Simulation summary

crystal & case & theory & remark & result \\
\hline
amorphous indium gallium zinc oxide with an atomic ratio of In:Ga:Zn = 5:1:6 & Zn atom (bonded to 4 O; to 5 O without the defect; 2.62 Å from the defect) at an O vacancy with one H 2.1 Å away (charge -1; as H on metal; the missing O was bonded to 2 In and 2 Zn; the metals nearest to the vacant site are In at 1.4 Å, Zn at 2.2 Å, Zn at 2.6 Å, Zn at 2.7 Å and In at 2.7 Å) & LAK on r2SCAN geometries & such values missed their lab check; a learned potential made the glass; the structure isn't a minimum in HSE06; it may ionize in a larger cell; metals trap two of the electrons, and in HSE06 such forms are almost never as stable as charge +1 & ⁶⁷Zn NQCC (C_Q) 36.8 MHz \\
amorphous Ga-Zn oxide (Ga:Zn = 1:5) & Zn atom (bonded to 4 O; 3.54 Å from the defect) at interstitial H (charge -1; as H on metal; nearest metals Zn at 1.6 Å, Zn at 1.8 Å, Zn at 3.1 Å, Zn at 3.2 Å and Ga at 3.3 Å) & LAK on r2SCAN geometries & such values missed their lab check; a learned potential made the glass; usually not the lowest form at this charge; the sign means little, as η is near 1 & ⁶⁷Zn NQCC (C_Q) 18.0 MHz \\
non-crystalline In-Zn oxide of metal composition In:Zn = 1:3 & Zn atom (bonded to 4 O; 3.09 Å from the defect) at an O vacancy with one H 4.1 Å away (charge -1; as H on metal; the missing O was bonded to 1 In and 3 Zn; the metals nearest to the vacant site are In at 1.4 Å, Zn at 1.8 Å, Zn at 2.1 Å, Zn at 2.7 Å and Zn at 3.3 Å) & HSE06 on r2SCAN geometries & such values missed their lab check; a learned potential made the glass; it may ionize in a larger cell; metals trap two of the electrons, and in HSE06 such forms are almost never as stable as charge +1 & ⁶⁷Zn NQCC (C_Q) -27.1 MHz \\
non-crystalline In-Zn oxide of metal composition In:Zn = 1:2 & Zn atom (bonded to 4 O; 2.65 Å from the defect) at interstitial H (charge -1; as a hydroxyl; nearest metals Zn at 2.5 Å, Zn at 2.6 Å, Zn at 2.7 Å, Zn at 2.8 Å and Zn at 2.9 Å) & HSE06 on r2SCAN geometries & such values missed their lab check; a learned potential made the glass; it may ionize in a larger cell; metals trap two of the electrons, and in HSE06 such forms are almost never as stable as charge +1; includes a lasting rearrangement of the glass & ⁶⁷Zn NQCC (C_Q) 27.1 MHz \\
non-crystalline In-Zn oxide of metal composition In:Zn = 1:5 & Zn atom (bonded to 4 O; 3.95 Å from the defect) at an O vacancy holding one H (charge +1; as H on metal; the missing O was bonded to 2 In and 2 Zn; nearest metals Zn at 2.0 Å, Zn at 2.0 Å, In at 2.2 Å, In at 2.9 Å and Zn at 3.2 Å) & r2SCAN & such values missed their lab check; a learned potential made the glass & ⁶⁷Zn NQCC (C_Q) 24.8 MHz; electric field gradient asymmetry parameter 0.17 \\
amorphous indium gallium zinc oxide with an atomic ratio of In:Ga:Zn = 4:2:3 & Zn atom (bonded to 4 O; 2.89 Å from the defect) at an O vacancy with one H 3.4 Å away (charge -1; as H on metal; the missing O was bonded to 1 In, 1 Ga and 2 Zn; the metals nearest to the vacant site are In at 1.4 Å, In at 2.1 Å, In at 2.1 Å, Zn at 3.0 Å and Ga at 3.4 Å) & HSE06 on r2SCAN geometries & such values missed their lab check; a learned potential made the glass; metals trap two of the electrons, and in HSE06 such forms are almost never as stable as charge +1 & ⁶⁷Zn NQCC (C_Q) 37.6 MHz \\
amorphous InGaZnO4 (cooled at 3 K/ps) & Zn atom (neighbours O at 1.97, 2.03 and 2.05 Å; H at 1.62 Å; nearest metal Zn at 2.77 Å; 1.62 Å from the defect) at an O vacancy with one H 2.2 Å away (charge -1; as H on metal; the missing O was bonded to 2 Ga and 1 Zn; the metals nearest to the vacant site are Ga at 1.6 Å, Ga at 1.6 Å, Zn at 2.1 Å, Ga at 3.2 Å and Zn at 3.4 Å) & r2SCAN & such values missed their lab check; a learned potential made the glass; metals trap two of the electrons, and in HSE06 such forms are almost never as stable as charge +1 & ⁶⁷Zn NQCC (C_Q) -22.2 MHz; electric field gradient asymmetry parameter 0.69 \\
non-crystalline Ga-Zn oxide of metal composition Ga:Zn = 1:2 & Zn atom (bonded to 4 O at 1.89 to 2.04 Å), defect-free, quenched sample 6 & LAK on r2SCAN geometries & such values missed their lab check; a learned potential made the glass & ⁶⁷Zn NQCC (C_Q) -20.7 MHz \\
amorphous In-Ga-Zn oxide (In:Ga:Zn = 1:3:6) & Zn atom (with a share of the trapped electrons; neighbours O at 2.00, 2.02 and 2.05 Å; nearest metal Zn at 2.53 Å; 1.69 Å from the defect) at an O vacancy (charge 0; the missing O was bonded to 1 Ga and 3 Zn; nearest metals Zn at 1.7 Å, Zn at 1.7 Å, Zn at 1.9 Å, Ga at 2.1 Å and Ga at 3.3 Å) & HSE06 on r2SCAN geometries & such values missed their lab check; a learned potential made the glass & ⁶⁷Zn NQCC (C_Q) -13.7 MHz; electric field gradient asymmetry parameter 0.66 \\
amorphous indium gallium zinc oxide with an atomic ratio of In:Ga:Zn = 2:1:3 & Zn atom (bonded to 4 O; 3.77 Å from the defect) at an O vacancy (charge +2; the missing O was bonded to 2 In and 2 Zn; nearest metals In at 2.3 Å, In at 2.6 Å, Zn at 2.7 Å, Zn at 3.0 Å and Zn at 3.1 Å) & HSE06 on r2SCAN geometries & such values missed their lab check; a learned potential made the glass & ⁶⁷Zn NQCC (C_Q) -15.2 MHz \\
amorphous indium gallium zinc oxide with an atomic ratio of In:Ga:Zn = 1:1:4 & Zn atom (bonded to 4 O; 3.29 Å from the defect) at an O vacancy with one H 3.8 Å away (charge -1; as H on metal; the missing O was bonded to 1 In, 1 Ga and 2 Zn; the metals nearest to the vacant site are Zn at 1.6 Å, In at 1.6 Å, Zn at 2.1 Å, Zn at 2.4 Å and Ga at 2.9 Å) & r2SCAN & such values missed their lab check; a learned potential made the glass; it may ionize in a larger cell; metals trap two of the electrons, and in HSE06 such forms are almost never as stable as charge +1 & ⁶⁷Zn NQCC (C_Q) 13.2 MHz; electric field gradient asymmetry parameter 0.43 \\
amorphous indium gallium zinc oxide with an atomic ratio of In:Ga:Zn = 2:1:2 & Zn atom (bonded to 4 O at 1.87 to 2.17 Å), defect-free, quenched sample 6 & r2SCAN with semicore states & such values missed their lab check; a learned potential made the glass & ⁶⁷Zn NQCC (C_Q) 34.5 MHz \\
non-crystalline In-Zn oxide of metal composition In:Zn = 1:1 & Zn atom (neighbours O at 1.91, 1.94, 2.16 and 2.26 Å; nearest metal Zn at 2.87 Å; 1.75 Å from the defect) at an O vacancy (charge +2; the missing O was bonded to 3 In and 1 Zn; nearest metals Zn at 1.8 Å, In at 2.5 Å, In at 2.7 Å, In at 2.7 Å and Zn at 3.0 Å) & r2SCAN & such values missed their lab check; a learned potential made the glass; includes a lasting rearrangement of the glass & ⁶⁷Zn NQCC (C_Q) 43.9 MHz; electric field gradient asymmetry parameter 0.77 \\
amorphous In-Ga-Zn oxide (In:Ga:Zn = 3:2:1) & Zn atom (bonded to 4 O; 2.35 Å from the defect) at an O vacancy holding one H (charge -1; as H on metal; the missing O was bonded to 2 In, 1 Ga and 1 Zn; nearest metals Ga at 2.1 Å, In at 2.1 Å, Zn at 2.5 Å, In at 2.5 Å and In at 3.6 Å) & HSE06 on r2SCAN geometries & such values missed their lab check; a learned potential made the glass; metals trap two of the electrons, and in HSE06 such forms are almost never as stable as charge +1; includes a lasting rearrangement of the glass; the sign means little, as η is near 1 & ⁶⁷Zn NQCC (C_Q) -17.5 MHz \\
non-crystalline Ga-Zn oxide of metal composition Ga:Zn = 1:1 & Zn atom (neighbours O at 1.94, 1.95 and 2.15 Å; H at 1.62 Å; nearest metal Zn at 2.78 Å; 1.62 Å from the defect) at an O vacancy with one H 2.2 Å away (charge -1; as H on metal; the missing O was bonded to 2 Ga and 2 Zn; the metals nearest to the vacant site are Ga at 1.4 Å, Ga at 1.6 Å, Zn at 2.1 Å, Zn at 2.6 Å and Zn at 2.7 Å) & HSE06 on r2SCAN geometries & such values missed their lab check; a learned potential made the glass; metals trap two of the electrons & ⁶⁷Zn NQCC (C_Q) 29.1 MHz; electric field gradient asymmetry parameter 0.22 \\
amorphous In-Ga-Zn oxide (In:Ga:Zn = 1:2:1) & Zn atom (neighbours O at 2.03, 2.10, 2.11 and 2.13 Å; H at 1.61 Å; nearest metal Zn at 3.09 Å; 1.61 Å from the defect) at an O vacancy holding one H (charge -1; as H on metal; the missing O was bonded to 2 Ga and 1 Zn; nearest metals Ga at 1.4 Å, Ga at 2.1 Å, Zn at 2.6 Å, Ga at 2.9 Å and Ga at 3.1 Å) & LAK on r2SCAN geometries & such values missed their lab check; a learned potential made the glass; it may ionize in a larger cell; metals trap two of the electrons, and in HSE06 such forms are almost never as stable as charge +1 & ⁶⁷Zn NQCC (C_Q) -26.1 MHz; electric field gradient asymmetry parameter 0.72 \\
amorphous Ga-Zn oxide (Ga:Zn = 2:1) & Zn atom (bonded to 4 O; to 5 O without the defect; 2.46 Å from the defect) at an O vacancy holding two H (charge +2; as one H on metal and a hydroxyl; the missing O was bonded to 2 Ga and 2 Zn; nearest metals Ga at 1.7 Å, Ga at 2.3 Å, Zn at 2.4 Å, Zn at 2.5 Å and Ga at 3.5 Å) & HSE06 on r2SCAN geometries & such values missed their lab check; a learned potential made the glass & ⁶⁷Zn NQCC (C_Q) 13.5 MHz \\
non-crystalline In-Zn oxide of metal composition In:Zn = 2:1 & Zn atom (bonded to 5 O at 1.99 to 2.27 Å), defect-free, quenched sample 4 & LAK on r2SCAN geometries & such values missed their lab check; a learned potential made the glass & ⁶⁷Zn NQCC (C_Q) 14.7 MHz \\
amorphous In-Zn oxide (In:Zn = 5:1) & Zn atom (bonded to 4 O; to 5 O without the defect; 2.81 Å from the defect) at an O vacancy holding two H (charge +2; as one H on metal and a hydroxyl; the missing O was bonded to 3 In; nearest metals In at 2.0 Å, In at 2.3 Å, In at 2.7 Å, Zn at 2.8 Å and In at 3.5 Å) & r2SCAN & such values missed their lab check; a learned potential made the glass & ⁶⁷Zn NQCC (C_Q) 17.0 MHz; electric field gradient asymmetry parameter 0.55 \\
amorphous indium gallium zinc oxide with an atomic ratio of In:Ga:Zn = 3:1:2 & Zn atom (bonded to 5 O; 3.65 Å from the defect) at an O vacancy (charge +2; the missing O was bonded to 4 In; nearest metals In at 2.3 Å, In at 2.4 Å, In at 2.5 Å, In at 2.6 Å and Ga at 3.5 Å) & LAK on r2SCAN geometries & such values missed their lab check; a learned potential made the glass & ⁶⁷Zn NQCC (C_Q) 19.0 MHz \\
amorphous indium gallium zinc oxide with an atomic ratio of In:Ga:Zn = 3:1:1 & Zn atom (bonded to 4 O at 1.92 to 2.02 Å), defect-free, quenched sample 5 & r2SCAN with semicore states & such values missed their lab check; a learned potential made the glass & ⁶⁷Zn NQCC (C_Q) -20.4 MHz \\
amorphous indium gallium zinc oxide with an atomic ratio of In:Ga:Zn = 1:1:2 & Zn atom (bonded to 3 O; to 4 O without the defect; 1.60 Å from the defect) at an O vacancy (charge 0; the missing O was bonded to 1 Ga and 2 Zn; nearest metals Zn at 1.6 Å, Ga at 1.6 Å, Zn at 2.1 Å, Zn at 3.3 Å and Ga at 3.3 Å) & LAK on r2SCAN geometries & such values missed their lab check; a learned potential made the glass; includes a lasting rearrangement of the glass; the sign means little, as η is near 1 & ⁶⁷Zn NQCC (C_Q) 11.6 MHz \\
amorphous indium gallium zinc oxide with an atomic ratio of In:Ga:Zn = 2:3:1 & Zn atom (bonded to 4 O; 3.27 Å from the defect) at an O vacancy (charge 0; the missing O was bonded to 3 In; nearest metals In at 1.4 Å, In at 2.1 Å, In at 2.2 Å, Ga at 3.1 Å and Zn at 3.3 Å) & r2SCAN & such values missed their lab check; a learned potential made the glass & ⁶⁷Zn NQCC (C_Q) 26.1 MHz; electric field gradient asymmetry parameter 0.68 \\